We ran ωB97M-V//ωB97X-D3(BJ) on dissociative electron attachment to gas-phase Ta(SiCl₃)Cl₄ yielding Cl⁻ and Ta(SiCl₃)Cl₃ (remark: not checked against measurements) and found that its thermochemical threshold energy at 0 K is 0.11 eV.
When the reaction Zn(py)* + 2 Cl* → Zn vacancy + ZnCl2(py)(g) (py = pyridine) at a top Zn atom (originally bonded to 4 Cl) on (100) surface of δ-ZnCl₂ (1.82 nm² slab cell) is calculated with rev-vdW-DF2//r2SCAN+rVV10 (remark: not checked against measurements), the desorption energy of the etch product is 1.98 eV.
When the gas-phase dissociative ionization e⁻ + CoCp(N2) → Co(N2) + Cp⁺ + 2 e⁻ is calculated with r2SCAN-D4//ωB97X-D3(BJ) (remark: not checked against measurements; a ground state's spin is unsure), the thermochemical threshold energy at 0 K is 12.01 eV.
When the gas-phase reaction BMe2(tBu) → BHMe2 + Me2C=CH2 is calculated with transition-state theory on PBE0-D3(BJ) (remark: not checked against measurements), the log10 of the high-pressure rate constant in s⁻¹ (200 °C) is -2.4, the log10 of the high-pressure rate constant in s⁻¹ (300 °C) is 0.1 and the log10 of the high-pressure rate constant in s⁻¹ (400 °C) is 1.8.
We ran r2SCAN-D4//ωB97X-D3(BJ) on the gas-phase dissociative ionization e⁻ + HfF(NMe2)2 → Hf(NMe2)2 + F⁺ + 2 e⁻ (remark: not checked against measurements) and found that its thermochemical threshold energy at 0 K is 24.65 eV.
When the gas-phase dissociation SiH2(OSiMe3)⁻ → SiH(OSiMe3)⁻ + H is calculated with ωB97M-V//ωB97X-D3(BJ) (remark: not checked against measurements), the dissociation energy at 0 K is 3.25 eV.
We ran HSE06 on r2SCAN+rVV10 geometries on Al- and Ta-codoped o-HfO₂ (Pca2₁), Al at 6.25% and Ta at 6.25% of the cation sublattice (no applied stress, Hf₂₈Al₂Ta₂O₆₄ quasirandom supercell (one configuration), homogeneous reversal via polar-spacer layer interchange) and found that its theoretical band gap (at the transition state) is 5.70 eV.
We ran r²SCAN on (21-31) twin in hcp Ru doped with N at the boundary (0.93 nm² per solute atom) (remark: this method missed its lab check) and found that its segregation energy from an interstitial site in bulk Ru (negative if bound) (most stable site) is -1.70 eV.
When the reaction Si-O + NH3 → Si-NH2 + H-O of one molecule with one Si-O bond in amorphous SiOCN (hydrogen content 11 at.%, cell composition Si₄₀O₄₀N₁₈C₁₀H₁₄) (pre-reactive complex, one typical scissile bond (1.62 Å), attack at Si bearing 3 O and 1 N, leaving-group O attached to 2 Si, angle at O of 120°) is calculated with r2SCAN+rVV10 (remark: the glass is a bond-switching model), the Bader charge of the attacked Si is 3.21 e, the Bader charge of the leaving O is -1.64 e, the Bader charge of the molecule's N is -1.20 e and the Bader charge of the transferred H is 0.43 e.
We ran r2SCAN with spin–orbit coupling on Heusler ScAg₂In (DFT-r2SCAN optimised crystal structure) and found that its mean Fermi velocity is 6.79 ×10⁵ m/s.
When the reaction [C4H9S]* + Mo(C6H6)2 → [C4H9S]Mo(C6H6)* + C6H6 at a full inhibitor layer of butanethiol (bound by BuSH → C4H9S* + ½ H2; 5.9 per nm²) on Mo (110), bare (in-plane cell area 1.54 nm²) is calculated with r2SCAN+rVV10 (remark: not checked against measurements; a structure isn't fully relaxed; from a constrained structure, not a true saddle), the transition-state energy (relative to the separated reactants) is 6.49 eV and the activation barrier (from the adsorbed state) is 6.86 eV.
We ran ωB97M-V/SMD//B3LYP-D4 on the first transition state in the aqueous cleavage of the Si-O bond of Si(C3H7)(OH)2-OSiH3 (a cluster model of a low-k film or a silane's monolayer) by OH⁻ (3 further explicit waters, etchant at 1 mol/L, associative path; at this point: Si-O forms) and found that its Si-O Wiberg bond order (bond to the leaving group) is 0.62, its intrinsic atomic orbital charge on the central Si is 1.78 e, its intrinsic atomic orbital charge on the leaving O is -1.03 e and its Si-O Wiberg bond order (forming bond) is 0.23.
When Nd-doped monoclinic HfO₂ (P21/c) with Nd on 18.8% of cation sites and charge-compensating vacancies on 4.69% of O sites (stress-free, Hf₂₆Nd₆O₆₁ SQS supercell, one configuration) is calculated with r2SCAN+rVV10, the mean Born effective charge of Nd is 4.11 e, the mean Born effective charge of Hf is 5.02 e and the mean Born effective charge of O is -2.55 e.
When Co(EtCp)2 adsorbed on Co(0001) is calculated with r2SCAN+rVV10//rev-vdW-DF2 (remark: the same calculation in rev-vdW-DF2 missed its lab check on binding energies), the harmonic free energy of adsorption at 10 Pa (200 °C) is -0.33 eV, the harmonic free energy of adsorption at 10 Pa (300 °C) is -0.02 eV and the harmonic free energy of adsorption at 10 Pa (400 °C) is 0.29 eV.
We ran RPBE on rescaled r2SCAN geometries on an excess oxygen atom in a-Ru₇₂B₂₈ (averaged over supercells, no ZPE correction) (remark: not checked against measurements; a learned potential made the glass) and found that its solution energy at the most stable site (per atom, from triplet O2 gas) is -0.20 eV.
We ran optB88-vdW//rev-vdW-DF2 on CH₃CH(C)CH₃ adsorbed at the Al-terminated γ-TiAl(110) surface (remark: the same calculation in rev-vdW-DF2 missed its lab check) and found that its formation energy (against CH4(g) and H2(g)) is 2.53 eV.